DFT results

When cubic TiHfLaNaO6 [F-43m] is calculated with PBE (remark: doubtful), the conduction-band effective mass is 0.67 m₀.

We ran PBEsol on rhombohedral Li8GeO6 [R-3] and found that its conduction-band effective mass is 0.65 m₀.

When tetragonal GaAlP2 (gallium aluminum phosphide) [P-4m2] is calculated with RPBE, the conduction-band effective mass is 0.20 m₀.

We ran revTPSS on orthorhombic Ge3Si7 [Imm2] (ε_biax = +1.5% in the (001) plane) (remark: doubtful: the gap is so narrow that the bands may be inverted) and found that its conduction-band effective mass is 0.26 m₀.

When orthorhombic Ge3Si3N8 [Imm2] is calculated with PBE, the conduction-band effective mass is 0.37 m₀.

We ran RPBE on cubic perovskite TiSnO3 (remark: doubtful) and found that its conduction-band effective mass is 0.65 m₀.

When rhombohedral Sc2GeHfO6 [R-3] (at 3 gigapascals) is calculated with rSCAN, the conduction-band effective mass is 1.29 m₀.

We ran PBE on a sheet of W2Se3S (+2% uniaxial strain along a shortest lattice vector) and found that its conduction-band effective mass is 0.32 m₀.

We ran LDA on trigonal Be3Cd3S5Se [P3m1] (+2% uniaxial deformation along [0001]) and found that its conduction-band effective mass is 0.20 m₀.

When orthorhombic B3PAsSb [Imm2] is calculated with LDA, the conduction-band effective mass is 0.33 m₀.

When monoclinic InGa2Al2N5 (indium gallium aluminum nitride) [Cm] (+0.8% uniaxial deformation along [001]) is calculated with PBEsol, the conduction-band effective mass is 0.20 m₀.

We ran TASK on cubic K2PtBr6 [Fm-3m] (+1.2% shear strain between [110] and [001]) and found that its conduction-band effective mass is 0.61 m₀.